Calculations on the Mg–Hf complex (Mg<sub>Al</sub>–Hf<sub>Al</sub>) in alpha-Al<sub>2</sub>O<sub>3</sub> (net charge 0 e) with r2SCAN meta-GGA (remark: such values missed their lab check, which had only other elements) yield an initial-state Al 2p binding-energy shift from the perfect crystal (one atom 2.7 Å from the defect's centre) of -0.14 eV, an initial-state Al 2p binding-energy shift from the perfect crystal (one atom 2.9 Å from the defect's centre) of 0.12 eV and an initial-state Al 2p binding-energy shift from the perfect crystal (mean over 2 atoms 3.6 Å from the defect's centre) of -0.14 eV.
With r2SCAN meta-GGA, we obtain for the vacancy–Si complex (V<sub>As</sub>–Si<sub>Al</sub>) in AlAs (net charge 0 e) (remark: such values missed their lab check, which had only other elements; one k-point can split like atoms by about 0.3 eV) an initial-state Al 2p binding-energy shift from the perfect crystal (mean over 3 atoms 2.8 Å from the defect's centre) of 0.49 eV and an initial-state Al 2p binding-energy shift from the perfect crystal (mean over 3 atoms 4.2 Å from the defect's centre) of -0.01 eV.